Simulation summary

Calculations on a sheet of Ga4TeSe2S (P2/m) (1 layer) with PBE+D4 (remark: doubtful) yield a VBM depth below vacuum of 5.53 eV. With DFT (LDA), we obtain for a 2D sheet of monoclinic W3S4Se2 (Cm, no. 8) (1L) (remark: doubtful: it includes the strain energy of another functional's geometry) a formation energy per atom of -0.83 eV/atom. With hybrid DFT (HSE06), we obtain for the (110) facet of cubic HgTe (F-43m, no. 216) (thickness t = 11.5 Å) a computed minimum direct band gap of 0.963 eV. Experiment gives bulk HgTe (zincblende, F-43m) a band gap of 0.0 eV (298 K, zero-gap, direct). With DFT-PBEsol, we obtain for the (100) surface of stishovite (SiO2) (P42/mnm) (10.6 Å film) a VBM depth below vacuum of 8.56 eV. In the lab, SiO2 (amorphous) shows an ionisation energy of 9.4 eV. With PBE0@PBE, we obtain for the (010) facet of β-AlLi5O4 (thickness t = 9.6 Å) a computed minimum direct band gap of 5.363 eV. With DFT-PBE, we obtain for the (0001) facet of rhombohedral Rh2O3 (R-3c, no. 167) (thickness t = 4.6 Å) an E_vac − E_CBM of 4.81 eV. With HSE06@PBE, we obtain for the (110) facet of tetragonal ZnCdMg2O4 (P4mm, no. 99) (thickness t = 6.6 Å) an E_vac − E_CBM of 3.60 eV. Calculations on NbC (Immm) with LAK yield an average DOS within approximately ±0.4 eV of the Fermi level of 0.348 states/eV per atom. With DFT-PBEsol, we obtain for Nb substituting for Mo (site 1 of 2) in CaPbMo2O8 (I-4) (1 in 4) a substitution energy of -0.37 eV. Calculations on the S_O defect (4-fold site) in orthorhombic TiZr2HfO8 (Fmm2, no. 42) (1 of 16 replaced) with DFT-PBE (remark: doubtful: it includes the strain energy of another functional's geometry) yield a substitution energy of 3.84 eV. With PW91, we obtain for a 2D sheet of SnGeSe4 an E_vac − E_CBM of 5.51 eV. With HSE06@PBE, we obtain for a 2D sheet of 2H-WSSe (P6_3mc, no. 186) (1L) (remark: doubtful) an E_vac − E_CBM of 3.64 eV. Calculations on the Ge_Bi defect in rhombohedral BiLaO3 (R3c, no. 161) (1 of 6 replaced) with DFT-PBE (remark: doubtful: it includes the strain energy of another functional's geometry) yield a substitution energy of 1.15 eV. With hybrid DFT (HSE06), we obtain for the (11-20) facet of rhombohedral AlGa4P2As3 (R3m, no. 160) (thickness t = 7.8 Å) an E_vac − E_CBM of 3.87 eV. With DFT-PBEsol, we obtain for the V_Ge^{0} defect (site 2 of 2) in monoclinic Sn3Ge2SiN8 (Pm, no. 6) (vs. pure elements, 28 atoms/cell) a formation energy E_f of 8.49 eV. With HSE06@PBE, we obtain for trigonal GaInSeTe (P3m1, no. 156) a computed Eg of 0.92 eV.